Simulation summary

crystal  system  method  nearest-neighbor distance from the molecule's Cl to surface Ru [Å]  shortest distance from the molecule's Hf to an inhibitor's S [Å]  height of the precursor's Hf relative to the undisturbed layer's topmost non-H atom [Å]  Bader net charge of the adsorbate [e]
bare Ru(0001)  HfCl4 adsorbed on a full inhibitor layer of thiophene (bound by thiophene → C4H4S*; 2.5 per nm²), 1.57 nm² cell  r2SCAN+rVV10  2.55  2.75  1.3  -0.13